## isolated Co adatom at the A-type step (square microfacet) of Ag(111)
transition-state theory on PBEsol with r2SCAN+rVV10's prefactor results
remark: the same calculation in r2SCAN+rVV10 missed its lab check on barriers
downhill hop rate across the step edge, per path, 25 °C: 49 s⁻¹
downhill hop rate across the step edge, per path, 100 °C: 6900 s⁻¹
downhill hop rate across the step edge, per path, 250 °C: 1.9e+06 s⁻¹
downhill hop rate across the step edge, per path, 400 °C: 4.4e+07 s⁻¹

## single Pd atom adsorbed at a close-packed step of V(110)
transition-state theory on RPBE with PBEsol's prefactor results
remark: the same calculation in r2SCAN+rVV10 missed its lab check on barriers
downhill hop rate across the step edge, per path, 25 °C: 4e-06 s⁻¹
downhill hop rate across the step edge, per path, 100 °C: 0.014 s⁻¹
downhill hop rate across the step edge, per path, 250 °C: 160 s⁻¹
downhill hop rate across the step edge, per path, 400 °C: 28000 s⁻¹